compound, space group, method, largest long-lived d-shell local moment in the paramagnetic state [μ_B], maximum instantaneous local moment of a d shell [μ_B]
CaRhAl5, #123, PBEsol+DMFT, 0.031, 1.097